According to r²SCAN, Sc₄Al₃ (P6/mmm) has a colour CIELAB (L*) of 82, a colour CIELAB (a*) of -1, a colour CIELAB (b*) of 2 and a colour CIELAB (C*) of 2. According to r2SCAN+U, Rb3SrNp2O9 (P3m1) has an other spins edge below the valence band top of 0.00 eV and an other spins edge above the conduction band bottom of 0.06 eV. At the r2SCAN+rVV10 level, Rb₆BiSb (P6̄m2) shows a mean electron mass of 0.14 m_e. At the r2SCAN+U level, CrV₃O₈ (Cm) shows an elastic constant (C44) of 56.5 GPa, an elastic constant (C55) of 59.0 GPa, an elastic constant (C66) of 56.4 GPa, an elastic constant (C15) of 2.4 GPa, an elastic constant (C25) of -1.6 GPa and an elastic constant (C35) of 9.8 GPa.